According to r2SCAN, monoclinic InLuGe2O7 [No. 12] (on the lattice of InScGe2O7) has a median optical transition energy E_med of 10.65 eV.
At the SevenNet-0 (machine-learned potential) level, monoclinic MnFe5CoGe [No. 10] (+2% biaxial strain in the (100) plane) shows an atomic volume of 12.0 Å^3/atom.